Computed values

Crystal  Space group  Functional  Incompressibility [GPa]
triclinic K8SrCdW4ReO20(AsO4)  P1, #1  r2SCAN meta-GGA  28
tetragonal K2MnV2O7  P-421m, #113  r²SCAN+U  39
trigonal CrSeI  P3m1, #156  r²SCAN+rVV10  32
Mo19O49  P1  r²SCAN+U  30